Simulation summary

AsCl₆Ga (space group R3̄) by SevenNet-0 (machine-learned potential) -> formation energy -0.79 eV per atom
HfPdP (space group P-62m) by PET-OMat-S (machine-learned potential) -> C44 80.79 GPa, Poisson's ratio (Voigt–Reuss–Hill average) 0.339, longitudinal wave velocity of the polycrystalline aggregate 4.632 km s⁻¹, vt (polycrystal) 2.285 km s⁻¹, Debye temperature from elastic constants 304.0 K
IrPdRaSe₆ (space group P6̄m2) by DFT-HSE06 (remark: doubtful: it includes the strain energy of another functional's geometry) -> formation energy -0.44 eV per atom
AgCl₆CoCs₂ (space group P3̄m1) by DFT (LDA) -> atomic volume 25.0 A^3/atom